At the RPBE level, Ni3Al (space group Pm-3m) (L1_2 structure, uniaxial tension along [111], all other stress components relaxed) (remark: the same calculation in PBEsol missed its lab check; in PBEsol an instability sets in before the peak) shows an ideal tensile strength σ_ideal at the first Cauchy stress maximum of 29.9 GPa.

At the r2SCAN level, the (11-21)[1-100] symmetric tilt grain boundary in hcp Ti (pulled along its normal at 0 K with the lateral lattice held, 36-site bicrystal 5.1 Å across at its narrowest with boundaries 13 Å apart, 520 eV cutoff) (remark: not checked against measurements; a lower structure of the boundary may exist; the cell's two boundaries interact; usually a few % past an instability) shows a σ_ideal (peak normal tensile stress) of 18.7 GPa.

At the RPBE level, Si3N4 (space group P31c) (α-Si3N4-type, uniaxial-stress tension in the [0001] direction, remaining stresses relaxed) (remark: the same calculation in r2SCAN missed its lab check) shows an ideal tensile strength σ_ideal at the first Cauchy stress maximum of 53.1 GPa.

According to r2SCAN, an ordered substitutional alloy with Ge occupying 1/16 of the Cu sites in Cu (space group Fm-3m) (Cu15Ge (neutral, Im-3m), loaded in tension along [110] with the transverse and shear stresses relaxed) (remark: not checked against measurements; earlier instabilities weren't tested) has an ideal tensile strength σ_ideal at the first Cauchy stress maximum of 4.87 GPa, a nominal tensile strain at the stress maximum of 7.5 % and a relative change in ideal tensile strength (ITS) compared with the undoped material of -10.4 %.

At the HSE06 on r²SCAN geometries level, ScN (space group Fm-3m) (in tension along [111], other stresses relaxed) (remark: the same calculation in r2SCAN missed its lab check; in r2SCAN an instability sets in before the peak) shows an ideal tensile strength (ITS) estimate at the critical strain from r2SCAN of 98.8 GPa.

At the r2SCAN level, ZnTe (space group F-43m) (stretched along [100], otherwise unconstrained) (remark: this method missed its lab check; in r2SCAN an instability sets in before the peak) shows an ideal tensile strength σ_ideal at the first Cauchy stress maximum of 17.1 GPa and a theoretical strength as a fraction of the modulus of elasticity E of 0.380.

According to PBEsol, an ordered substitutional alloy with F occupying 1/8 of the N sites in TiN (space group Fm-3m) (neutral Ti8N7F cell of symmetry Fm-3m, in tension along [100], other stresses relaxed) (remark: not checked against measurements; earlier instabilities weren't tested; the pure host has one before its peak) has an ideal tensile strength σ_ideal at the first Cauchy stress maximum of 27.4 GPa, a nominal tensile strain at the stress maximum of 12.5 % and a relative change in ideal tensile strength (ITS) compared with the undoped material of -17.5 %.

According to PBEsol, Co (space group Fm-3m) (stretched along [111], otherwise unconstrained) (remark: this method missed its lab check; the functionals may not fail in the same way; in PBEsol an instability sets in before the peak) has an ideal tensile strength σ_ideal at the first Cauchy stress maximum of 41.2 GPa and a theoretical strength as a fraction of the modulus of elasticity E of 0.100.

According to RPBE, NbAl3 (space group I4/mmm) (D022 structure, [001] tensile loading, all other stress components relaxed to zero) (remark: the same calculation in r2SCAN missed its lab check; in r2SCAN an instability sets in before the peak) has an ideal tensile strength σ_ideal at the first Cauchy stress maximum of 28.2 GPa.

At the r2SCAN level, NiGe (space group Pnma) (MnP-type structure, axes b < a < c, in tension along [010], other stresses relaxed) (remark: this method missed its lab check) shows an ideal tensile strength σ_ideal at the first Cauchy stress maximum of 12.7 GPa and a theoretical strength as a fraction of the modulus of elasticity E of 0.111.

According to HSE06 on r²SCAN geometries, InP (space group P63mc) (wurtzite structure, in tension along [0001], other stresses relaxed) (remark: the same calculation in r2SCAN missed its lab check) has an ideal tensile strength (ITS) estimate at the critical strain from r2SCAN of 12.6 GPa.

At the RPBE level, Mo5Si3 (space group I4/mcm) (W5Si3 prototype, [001] tensile loading, all other stresses zero) (remark: the same calculation in r2SCAN missed its lab check; in r2SCAN an instability sets in before the peak) shows an ideal tensile strength σ_ideal at the first Cauchy stress maximum of 27.4 GPa.

According to PBEsol, ZrN (space group Fm-3m) (in tension along [221], other stresses relaxed) (remark: the same calculation in r2SCAN missed its lab check) has an ideal tensile strength σ_ideal at the first Cauchy stress maximum of 52.8 GPa.

According to optB88-vdW, HfS2 (space group P-3m1) (1T phase, [0001] uniaxial tensile loading, remaining stresses relaxed to zero) (remark: the same calculation in r2SCAN+rVV10 missed its lab check) has an ideal tensile strength σ_ideal at the first Cauchy stress maximum of 1.66 GPa.

According to r2SCAN, BaF2 (space group Fm-3m) (cubic fluorite phase, [100] tensile loading, zero lateral and shear stresses) (remark: this method missed its lab check; in r2SCAN an instability sets in before the peak) has an ideal tensile strength σ_ideal at the first Cauchy stress maximum of 29.7 GPa and a theoretical strength as a fraction of the modulus of elasticity E of 0.455.

At the HSE06 on r²SCAN geometries level, an ordered substitutional alloy with Be occupying 1/16 of the Ge sites in Ge (space group Fd-3m) (charge-neutral Ge15Be cell with R3m symmetry, under [111] uniaxial tensile stress, remaining stresses zero) (remark: not checked against measurements; a rough estimate, from a coarse k-mesh; earlier instabilities weren't tested) shows an ideal tensile strength (ITS) estimate at the critical strain from r2SCAN of 16.3 GPa.

According to r2SCAN, ZnO (space group P63mc) (wurtzite, [2-1-10] tension at a fixed hydrostatic pressure of 4 GPa, other stress components relaxed, stress and strain relative to the hydrostatic state) (remark: not checked against measurements) has an ideal tensile strength σ_ideal at the first Cauchy stress maximum of 12.9 GPa and a nominal tensile strain at the stress maximum of 15.8 %.